DFT results

compound & space group & method & formation enthalpy [eV/atom] \\
\hline
ScSbTe₃ & R3m & r²SCAN+rVV10 & -0.77 \\